Computed values

Task: estimate the PET-MAD-S 1.6 (machine-learned potential) result for tetragonal Hf<sub>2</sub>MoPt (space group P4/mmm, No. 123).
Answer: elastic stiffness coefficient c<sub>44</sub> 59.05 GPa, ν<sub>VRH</sub> 0.343, speed of sound (longitudinal, polycrystalline) 3.938 km s⁻¹, shear sound speed (polycrystalline) 1.923 km s⁻¹ and elastic-constant Debye temperature T<sub>D</sub> 245.0 K

Task: estimate the MACE-MPA-0 (machine-learned potential) result for rhombohedral SrAl<sub>2</sub>HfO<sub>6</sub> (space group R3, No. 146).
Answer: elastic stiffness coefficient c<sub>44</sub> 68.80 GPa, ν<sub>VRH</sub> 0.262, speed of sound (longitudinal, polycrystalline) 6.529 km s⁻¹, shear sound speed (polycrystalline) 3.707 km s⁻¹ and elastic-constant Debye temperature T<sub>D</sub> 553.2 K

Task: estimate the PBEsol result for rhombohedral PbSn<sub>4</sub>Te<sub>5</sub> (space group R-3m, No. 166).
Answer: elastic stiffness coefficient c<sub>44</sub> 49.08 GPa, ν<sub>VRH</sub> 0.241, speed of sound (longitudinal, polycrystalline) 3.502 km s⁻¹, shear sound speed (polycrystalline) 2.045 km s⁻¹ and elastic-constant Debye temperature T<sub>D</sub> 213.7 K

Q: What does MACE-MPA-0 (machine-learned potential) give for Mg2CdZn2Se5 (space group I-4m2)?
A: The elastic stiffness coefficient c<sub>44</sub> is 26.08 GPa, the ν<sub>VRH</sub> is 0.327, the speed of sound (longitudinal, polycrystalline) is 4.091 km s⁻¹, the shear sound speed (polycrystalline) is 2.075 km s⁻¹ and the elastic-constant Debye temperature T<sub>D</sub> is 232.8 K.